Simulation summary

## bare Si(001)-(2×1) surface, biaxial strain −3.0%, neutral Te atom on Si's site, periodic surface cell, 2.22 nm²
RPBE//r²SCAN+rVV10 results
remark: r2SCAN+rVV10 missed its lab check; may include the trapping of the dopant's carrier
segregation energy from the ninth to the second atomic layer, negative if favourable: -1.24 eV
layer-9-to-layer-3 segregation energy, inter-row position, negative values favour segregation: -0.57 eV
segregation energy from the ninth to the fourth atomic layer (between the dimer rows), negative if favourable: -0.47 eV
sixth-layer segregation energy, referenced to the ninth layer, negative if favourable: -0.16 eV